{"compound": "GaAl4PAs4", "space_group": "R3m", "system": "biaxial ε_∥ = -2%, (0001) plane", "method": "r2SCAN", "lowest Γ-point phonon frequency excluding acoustic modes (imaginary reported as negative) [1/cm]": 51.97}
{"compound": "TaW6", "space_group": "Fmmm", "method": "r2SCAN", "N(E) within ~0.2 eV of E_F [states/eV per atom]": 0.364}
{"compound": "Ge2SSe", "space_group": "Pmn2_1", "system": "biaxial ε_∥ = -0.5%, (010) plane", "method": "LDA", "conduction-band effective mass [m_0]": 0.28}
{"compound": "BaSrSnTiO6", "space_group": "Pmmm", "method": "SevenNet-0 (machine-learned potential)", "bulk modulus B_0 [GPa]": 153}
{"compound": "TiBi2AlO6", "space_group": "R-3", "system": "+2.4% biaxial strain in the (0001) plane", "method": "r2SCAN", "N(E) within ~0.2 eV of E_F [states/eV per atom]": 0.240}
{"compound": "HfZr3O8", "space_group": "P-4m2", "system": "+1.5% biaxial strain in the (001) plane", "method": "PBE", "remark": "doubtful", "hole eff. mass (directional harmonic avg.) [m_0]": 1.440}
{"compound": "Sc3AlIn2N6", "space_group": "P31m", "system": "constrained to the Ga3AlIn2N6 lattice", "method": "PBE0", "calculated minimum direct band gap [eV]": 4.259}
{"compound": "matlockite-type BaFCl", "space_group": "P4/nmm", "system": "+2.4% biaxial strain in the (001) plane, other dimensions held", "method": "PET-OMat-S (machine-learned potential)", "E(ε) − E(0) [meV/atom]": 7.333, "average in-plane stress (σ_xx + σ_yy)/2 (tensile > 0) [GPa]": 1.891}
{"compound": "antiperovskite Sc3AlC", "space_group": "Pm-3m", "method": "LDA", "N(E) within ~0.2 eV of E_F [states/eV per atom]": 0.272}
{"compound": "FeCoNi2", "space_group": "Pmm2", "system": "+1% uniaxial strain along [001], other dimensions held", "method": "optB86b-vdW", "N(E) within ~0.2 eV of E_F [states/eV per atom]": 1.039, "average Fermi velocity [10⁵ m/s]": 2.605, "spin polarization near the Fermi level [%]": -68.01, "highest spin magnetic moment among all atomic sites [μB]": 2.589, "E(ε) − E(0) [meV/atom]": 1.066, "uniaxial stress (tension positive) [GPa]": 3.258}
{"compound": "SrCaAsI", "space_group": "Pmm2", "system": "biaxial ε_∥ = +1%, (001) plane", "method": "LAK", "conduction-band effective mass [m_0]": 0.32}
{"compound": "Fe", "space_group": "I4/mmm", "system": "uniaxial ε_[100] = +1.6%, ε_⊥ = 0", "experimental value": "Fe (bct, I4/mmm): saturation moment per atom = 2.2 μB (40 K, 0.8 nm film on MgO(001), Au capped, polarised neutron reflection)", "method": "PBEsol", "magnetization M [μB/atom]": 0.00}